Computed values

We ran r²SCAN on Co at the fcc Cu Σ17(410)[001] symmetric tilt grain boundary (Cu-site substitution, d = 2.7 Å from the GB plane, GB area per solute 0.79 nm²) (remark: this method missed its lab check) and found that its segregation energy relative to a substitutional site in bulk Cu (negative = favorable segregation) is 0.03 eV.